Computed values

TPSS run on Na3Cl2Br in #164 finished: conduction-band effective mass = 0.37 m₀
SOGGA11 run on YHfTaO6 in #163 finished: conduction-band effective mass = 1.29 m₀
r²SCAN run on orthorhombic BaSi2 in Pnma, +1.5% biaxial strain in the (010) plane finished: conduction-band effective mass = 0.42 m₀
HSE06 run on CsNaZnS2 in #15, +1.5% [100] uniaxial strain finished: conduction-band effective mass = 0.27 m₀
PBEsol run on scheelite-type YVO4 in #88, +2.4% biaxial strain parallel to (100) (remark: doubtful) finished: conduction-band effective mass = 2.85 m₀
HSE06 run on YLuH2O2S2 in #6, -1.2% biaxial strain parallel to (001) finished: conduction-band effective mass = 1.24 m₀
vdW-DF-C09 run on NaAl2S3I in #8, fixed AgAl2S3I cell (remark: doubtful) finished: conduction-band effective mass = 0.41 m₀
r²SCAN run on ZnTe in #181, at 8 gigapascals finished: conduction-band effective mass = 0.24 m₀; vs experiment: ZnTe (cubic (Td), F-43m) at ambient pressure: electron mass = 0.12 m_e (single crystal)